First-principles data

At the r2SCAN level, Zr3V3SiAs2 in P-62m, #189 shows a net moment of 0.48 μB per atom.

At the LDA level, Fe2CuAl3 in P4/mmm, #123 (-1.5% uniaxial strain parallel to [110]) shows a net moment of 0.05 μB per atom.

According to r2SCAN, LaBiRuAlO6 in R3, #146 (at 6 GPa) has a net moment of 0.10 μB per atom.

According to HSE06, Sr2TiRuO6 in I4/m, #87 has a net moment of 0.20 μB per atom.

At the vdW-DF level, CoCuPd8 in Cmmm (at 6 GPa) shows a net moment of 0.39 μB per atom.

According to HSE06, Cr2InB in P6_3/mmc, #194 (fixed Cr2AlB cell) has a net moment of 0.29 μB per atom.

According to PBEsol+SOC, CaCoSn in P4/nmm has a net moment of 0.24 μB per atom.

According to AM05, MgLaMn2Al in F222 has a net moment of 0.38 μB per atom.

According to r2SCAN, double perovskite LiLa2RuO6 (remark: not the ground state) has a net moment of 0.30 μB per atom.

According to HSE06, stannite Cu2MnSnSe4 in I-42m (-1% biaxial strain in the (001) plane) has a net moment of 0.62 μB per atom.

According to r2SCAN, Cd2MnI5Cl in Cm (-1.5% uniaxial strain along [100]) has a net moment of 0.56 μB per atom.

At the PBEsol level, Sr2CrNbO6 in C2/m, #12 (+1% uniaxial strain parallel to [010]) (remark: not the ground state) shows a net moment of 0.30 μB per atom.